Simulation summary

tetragonal IrRh₄Al₅ (P4/m), Ga replacing Al (Ga_Al) (next to 8 Rh), 1 out of 15; PET-MAD-S 1.6 (machine-learned potential); substitution energy 0.9 eV
cubic Ge₃N₄ (I4̄3d), C replacing N (C_N), 1 out of 16; MACE-MPA-0 (machine-learned potential); substitution energy 2.1 eV
rhombohedral Ge₃Si₃N₈ (R3̄m), C replacing N (C_N) (next to 2 Ge and 2 Si), 1 out of 16; revPBE+D3(BJ) (remark: doubtful: it includes the strain energy of another functional's geometry); substitution energy 3.6 eV
rock-salt ZrC (Fm3̄m), O replacing C (O_C), 1 out of 16; MACE-MPA-0 (machine-learned potential); substitution energy -4.0 eV
orthorhombic TiTaC (Imma), Sc replacing Ti (Sc_Ti), 1 out of 8; PBEsol; substitution energy 0.4 eV
trigonal WMoS₃Se (P3m1), Re replacing Mo (Re_Mo), 1 out of 4; r²SCAN+rVV10; substitution energy 1.9 eV
orthorhombic Nb₂AsP (Imm2), S replacing As (S_As), 1 out of 9; PBEsol; substitution energy -1.0 eV
trigonal SnSi₅C₆ (P3m1), P replacing C (P_C) (site 2 of 6), 1 out of 24; PBEsol; substitution energy 1.7 eV